ordered W0.5Mo0.5TeSe in No. 164 / r2SCAN+rVV10 shifted to the HSE06 gap / refractive index in the long-wavelength limit 3.74 / optical dielectric constant 14.0 / index of refraction at 589 nm 4.30 / long-wavelength birefringence 0.777 / optical birefringence at 589 nm 0.964 / photon energy hν at the 1 per micron onset of direct absorption 1.57 eV
Pt6PdMg2 in No. 136 / r2SCAN / Re εr at 633 nm wavelength -10 / imaginary dielectric function ε2(633 nm) 33
SnAuSc4N in No. 63 / r2SCAN / plasma energy ħω_p 1.61 eV / √⟨v_F²⟩ 1.85 ×10⁵ m/s / figure of merit ρ0λ 40.6 ×10⁻¹⁶ Ω m² / lowest plasma frequency ωp 1.49 eV / largest principal value of ωp 1.73 eV / ρ0λ along the best axis 38.3 ×10⁻¹⁶ Ω m²
CaB3F12 in No. 176 / HSE06 / calculated band gap 0.00 eV
SnZnCa2F8 in No. 10 / r2SCAN / NN Zn–F separation 2.04 Å / NN Ca–F separation 2.29 Å / NN Sn–F separation 2.37 Å
Li4OCl2 in No. 139 / r2SCAN / average Bader volume of Li 3.4 Å³ / average Bader volume of O 17.7 Å³ / average Bader volume of Cl 30.6 Å³
Fe2TiO5 in Cmc21 / r2SCAN+U / ΔHf -2.28 eV atom⁻¹ [experimental value: Fe2TiO5 (pseudobrookite, Cmcm): formation enthalpy = -1753.5 kJ/mol (298 K)]
IrRb2F6 in No. 164 / r2SCAN / energy above the convex hull 0.0 meV atom⁻¹ / atomization energy per atom 3.98 eV atom⁻¹ / mass density 5.42 g/cm^3 / SOC-corrected formation energy -2.461 eV atom⁻¹ / E_coh (SOC) 3.92 eV atom⁻¹
Al2Ru3Zr in No. 123 / r2SCAN / plasma energy ħω_p 5.76 eV / √⟨v_F²⟩ 5.51 ×10⁵ m/s / figure of merit ρ0λ 9.43 ×10⁻¹⁶ Ω m² / lowest plasma frequency ωp 5.53 eV / largest principal value of ωp 5.87 eV / ρ0λ along the best axis 9.42 ×10⁻¹⁶ Ω m²
CrBaP2O7 in No. 2 / r2SCAN+U / average Bader volume of Ba 23.7 Å³ / average Bader volume of Cr 11.6 Å³ / average Bader volume of P 2.8 Å³ / average Bader volume of O 14.9 Å³
CdEu2As2 in No. 36 / r2SCAN+rVV10 / elastic modulus c44 22.9 GPa / elastic modulus c55 39.7 GPa / elastic modulus c66 43.1 GPa
Ta4NbMo in C2/m / r2SCAN / average Bader volume of Ta 17.6 Å³ / average Bader volume of Nb 16.6 Å³ / average Bader volume of Mo 18.3 Å³
Ga2Po5 in No. 87 / r2SCAN+rVV10 / m*_DOS (electrons) 0.38 m₀ / effective density of states at the conduction band edge at room temperature 6e+18 per cm³ / energy distance from the lowest conduction band to the next 0.84 eV / mh* 0.34 m₀ / hole density-of-states effective mass 3.5 m₀ / valence band effective density of states Nv at room temperature 1.6e+20 per cm³
TiRb2Sb2 in No. 72 / r2SCAN+rVV10 shifted to the HSE06 gap / refractive index in the long-wavelength limit 3.19 / optical dielectric constant 10.2 / index of refraction at 589 nm 3.21 / long-wavelength birefringence 1.788 / optical birefringence at 589 nm 1.692 / photon energy hν at the 1 per micron onset of direct absorption 0.69 eV
Al3CuY4 in No. 123 / r2SCAN / imaginary part of the dielectric constant due to interband transitions at 3 eV 14 / imaginary part of the dielectric constant due to interband transitions at 5 eV 5.9
YMg2Pt3 in P4/mmm / r2SCAN / imaginary part of the dielectric constant due to interband transitions at 0.5 eV 79 / imaginary part of the dielectric constant due to interband transitions at 0.75 eV 35 / imaginary part of the dielectric constant due to interband transitions at 1 eV 23 / imaginary part of the dielectric constant due to interband transitions at 1.25 eV 22 / imaginary part of the dielectric constant due to interband transitions at 1.5 eV 21 / imaginary part of the dielectric constant due to interband transitions at 2 eV 13